Calculated properties

| Formula | Symmetry | Case | Functional | Surface energy [J/m2] | lab value |
|---|---|---|---|---|---|
| wurtzite InP | P63mc | (10-10) surface, 7.3 Å film | MACE-MPA-0 (machine-learned potential) | 0.50 | InP (F-43m): surface energy 0.86 J/m² ((110) face, fracture surface energy) |